* Ca3PdGa3Ge2 (P-62m): r2SCAN+SOC density of states N(E) averaged over approximately E_F ± 0.2 eV 0.303 states/eV per atom
* BaAg₂Sb₂ (P4/nmm, no. 129), (110) facet, 9.5 Å thick: optB88-vdW density of states N(E) averaged over approximately E_F ± 0.2 eV 0.454 states/eV per atom